defect chalcopyrite Ga2HgSe4 was studied in PBEsol+D3(BJ), where its volume equals 24.1 Å³/atom.

Ag3SnF7 in R3m was studied in PET-MAD-S 1.6 (machine-learned potential), where its bulk modulus equals 58 GPa.

Within DFT (PBEsol), SnTa2Se4 in Imm2, no. 44 is found to have a volume of 22.8 Å³/atom.

Within DFT (PBEsol), Au2Rh2Ba4CN in I4/mmm, no. 139 is found to have a lowest optical phonon at the zone centre (negative if imaginary) of 18.44 cm⁻¹.

CuHg6 in R-3m, no. 166 was studied in PET-MAD-S 1.6 (machine-learned potential), where its formation energy equals 0.13 eV/atom.

Within DFT (PBEsol), Nb2SSi in P63/mmc (remark: without LO-TO splitting) is found to have a highest zone-center phonon frequency of 400 cm-1.

Within DFT (r2SCAN), MgZn2O3 in P3m1 (+1.2% uniaxial strain along [11-20]) is found to have a static dielectric constant of 7.8.

Within PET-OMat-S (machine-learned potential), CoMn3Y2Si4 in P-4m2, no. 115 is found to have an elastic constant C44 of 88.23 GPa, a Poisson's ratio (Hill average) of 0.258, a longitudinal speed of sound in a polycrystal of 6.320 km/s, a transverse speed of sound in a polycrystal of 3.610 km/s and an elastic Debye temperature of 479.6 K.